Simulation summary

| crystal | system | method | remark | Arrhenius activation energy of molecular desorption at 250 °C [eV] | lg(k<sub>des</sub>/s⁻¹), molecular desorption, T = 150 °C | lg(k<sub>des</sub>/s⁻¹), molecular desorption, T = 250 °C | lg(k<sub>des</sub>/s⁻¹), molecular desorption, T = 350 °C | lg(k<sub>des</sub>/s⁻¹), molecular desorption, T = 450 °C |
|---|---|---|---|---|---|---|---|---|
| bare Co(0001) | aniline adsorbed, 0.84 nm² cell | transition-state theory on rev-vdW-DF2//r²SCAN+rVV10 | this method missed its lab check on desorption | 1.79 | -2.6 | 1.5 | 4.3 | 6.2 |